DFT results

With r2SCAN+rVV10//rev-vdW-DF2, we obtain for Rh adatom bearing a cyclic CCHCHCHCH ligand on Rh(100) (remark: the same calculation in rev-vdW-DF2 missed its lab check; an adsorbate's ring lies on the surface, and has nearly left its metal) a formation energy w.r.t. Rh(s) + CH₄(g) + H₂(g) of 5.24 eV.
Calculations on an adlayer of NO on Si/Ti-terminated Ti5Si3(0001) (1.44 nm² cell) with RPBE//rev-vdW-DF2 (remark: not checked against measurements; the program warned about an electronic state) yield a mean adsorption energy per adsorbate at 0.7 per nm² (negative values mean binding) of -3.68 eV, a mean adsorption energy per adsorbate at 1.4 per nm² (negative values mean binding) of -3.69 eV, a mean adsorption energy per adsorbate at 4.2 per nm² (negative values mean binding) of -2.70 eV, a mean adsorption energy per adsorbate at 5.6 per nm² (negative values mean binding) of -2.42 eV and a mean adsorption energy per adsorbate at 6.9 per nm² (negative values mean binding) of -2.19 eV.
Calculations on an O atom (bonded to 1 In and 2 Ga at 1.80 to 2.14 Å) in amorphous In-Ga oxide (In:Ga = 1:2) (defect-free, quenched sample 8) with HSE06 on r2SCAN geometries (remark: such values missed their lab check; a learned potential made the glass) yield a ¹⁷O quadrupole coupling constant (C_Q) of 4.96 MHz.
With PBEsol ΔSCF on r2SCAN+rVV10 geometries, we obtain for a surface O atom (bonded to H and 2 Zn; donating an H bond to O; 0.1 Å above the adsorbate-free surface's top heavy atom) beside intact adsorbed C2H4 on hydroxylated wurtzite ZnO(0001), with 5.6 bridging OH per nm² (coverage 0.92 per nm²) (remark: the slab has an unscreened polarization field; the slab's own field lowers the top's lines by roughly 0.2 eV against the substrate's; a bond of the surface opens) a binding energy E_b of the oxygen 1s level with respect to the vacuum level of the surface without adsorbates (calibrated to one measured line) of 533.97 eV and a binding energy offset of the oxygen 1s photoemission peak from the substrate's own peak of 0.45 eV.
With harmonic transition-state theory on r2SCAN+rVV10//rev-vdW-DF2, we obtain for the reaction Mo((CH3)3CNH)((CH3)3CN)N* + H* → Mo((CH3)3CN)N* + (CH3)3CNH2* on Mo/N-terminated β-Mo2N(001) (remark: the same calculation in rev-vdW-DF2 missed its lab check on barriers; the program warned about an electronic state; the barrier may be far too high, as the path may not begin at the reactant's lowest pose; only an estimate, as no saddle converged) a lg(k_rev/s⁻¹) at 300 °C, site-normalised, unit coverages of 5.2.
Calculations on F solute at the Σ9 (114)[1-10] STGB in bcc W (interstitial segregant, 4.69 atoms/nm² of boundary) with r2SCAN meta-GGA (remark: the solute changed the boundary's structure) yield a shortest F–W interatomic distance of 2.08 angstrom, a net atomic charge of the F solute from Bader analysis of -0.81 e and an extra boundary-normal displacement of the grains compared with the clean boundary (positive = expansion) of 0.45 angstrom.
Calculations on a substrate-free layer, 0.76 nm thick, parallel to the (10-10) plane of Ti in P6₃/mmc (6 atomic layers, Ti termination top and bottom, bulk-truncated d_12 = 0.85 Å) with RPBE on rescaled r2SCAN geometries (remark: not checked against measurements; the relaxation wasn't fully converged) yield an energy per atom relative to the bulk crystal at 0 K of 0.540 eV per atom and a (E − E_bulk)/A at 0 K (A the nominal surface area) of 1.86 J/m^2.
Calculations on P hopping between interstitial positions in AlRh in Pm-3m (exposed to PH₃ and H₂ at 1 bar each, extrapolated from infinite dilution, ignoring compound formation) with RPBE + harmonic transition-state theory on rescaled r2SCAN geometries and vibrations (remark: not checked against measurements; the small cell strains the interstitial, raising its energy; the small cell strains the saddle, raising its energy) yield a log10 permeability in atoms/(m·s) at 100 °C of -54.3, a log10 permeability in atoms/(m·s) at 400 °C of -19.8 and a log10 permeability in atoms/(m·s) at 800 °C of -3.6.
Calculations on substitutional Hf on the Si site near the Si(001) surface covered with HfO₂ (1.3 Å into the Si from interface 2, the lower (001) face of Si against HfO2, at a site bonded to 4 Si) with HSE06 hybrid DFT (remark: one site in one model; includes a wider rearrangement of the stack) yield a thermodynamic charge-state transition energy (0/-2) from the top of the silicon valence band of 1.11 eV, a separation of the Si conduction-band bottom from the 0/-2 charge-state transition level, E_CBM − ε of 0.02 eV, a thermodynamic transition level ε(0/-2) relative to the valence band maximum of amorphous HfO₂ of 3.96 eV and an E_C − E_t (0/-2, a-HfO₂) of 1.59 eV.
Calculations on the band of the umbrella of CH3 bonded to Si (2 modes per cell) at the reacting site after the step SiMe2(NMe2)2 → SiMe2(NMe2)* + NMe2* on bare α-Al2O3(0001) (1.4 nm² cell) with r2SCAN+rVV10 (remark: such values missed their lab check in r2SCAN+rVV10; other bonds also changed, which the equation doesn't show; the product may have lower forms) yield a position of the band's lowest-lying mode in the harmonic approximation of 1273 cm-1, a harmonic wavenumber of the highest mode in the band of 1298 cm-1, a harmonic infrared absorption frequency for surface-normal polarisation of 1291 cm-1 and a band position (harmonic, electric vector parallel to the surface) of 1280 cm-1.
With HSE06 hybrid DFT, we obtain for a Si dangling bond (backed by two O and one Si) with added F near the interface of SiO2 on Si(001) (model 2) (z = 0.9 Å into amorphous SiO₂, with z = 0 at interface 1) (remark: one site in one model; a nearby site is lower; a lower state of another sort isn't counted; the site was built around H, so may be tight; a lower structure may be missing; not checked against measurements) a F binding energy at fixed charge state q = 0 (free-atom reference, positive = bound) of 6.40 eV.
Calculations on N-decorated O vacancy near the interface of amorphous HfO₂ on amorphous In₃GaZn₂O₈ (z = 0.5 Å into amorphous In₃GaZn₂O₈, with z = 0 at interface 2) with HISS (remark: one site in one model; includes a wider rearrangement of the stack; the same calculation in HSE06 missed its lab check) yield a thermodynamic transition level ε(+4/+1) relative to the valence band maximum of amorphous In₃GaZn₂O₈ of 1.84 eV.